Q: What does HSE give for the (010) surface plane of Zn5SSe2Te2 [Cm, No. 8] (slab thickness = 6.1 Å)?
A: The calculated band gap is 2.79 eV.